With revPBE, we obtain for zincblende SiGe in F-43m a mean atomic volume of 23 Å3/atom. Calculations on AlSe in C2/m with r2SCAN+D3(BJ) yield a mean atomic volume of 26 Å3/atom. With DFT (r2SCAN), we obtain for Y3Sc3FeSbP in Pm a mean atomic volume of 23 Å3/atom. With DFT (PBEsol), we obtain for HfWN2 in P-6 a mean atomic volume of 11 Å3/atom.